First-principles data

CaCo4N4 in I4/m (double counting: fixed, bands: r2scan, kelvin: 600) was studied in r²SCAN+DMFT at 600 K with a fixed double counting, paramagnetic, where its PM-state E_gap (DMFT) equals 0.0 eV, its ratio of the DMFT effective mass to the band mass equals 1.39, its linear specific-heat coefficient γ (DMFT, per f.u.) equals 26.1 mJ/(mol K²), its largest persistent on-site moment along one axis in the paramagnetic DMFT solution equals 0.25 μB and its largest unscreened (instantaneous) local moment along one axis within DMFT equals 1.54 μB.

AgInZrTe4 in Cm was studied in r²SCAN+rVV10, where its volume per atom equals 30.8 A^3/atom.

Within DFT (r2SCAN), WCo2Pt in I-4m2 is found to have a volume per atom of 13.0 A^3/atom.

Within r²SCAN+rVV10, AlZr3N5 in P21/c is found to have a volume per atom of 12.4 A^3/atom.